Calculated properties

Within r²SCAN on r²SCAN+rVV10 geometries, a Cl atom (in AlCl2; bonded to Al) of reacted AlCl3 (split into AlCl2 (on O) and Cl (on Si)) on dried a-SiO2 slab with a free OH coverage of 1.4 nm⁻² and strained Si exposed at the surface (θ = 0.69 nm⁻²) (remark: one small patch, and a learned potential made the glass; the surface is metastable, as it has a lower form; other products may be lower) is found to have a Cl Bader charge (ground state) of -0.80 e, a Bader charge on Cl in the core-hole state, including the charge of the hole of 0.03 e and a core-hole-induced increase in the adsorbate's Bader electron count (overestimates CT) of 0.14.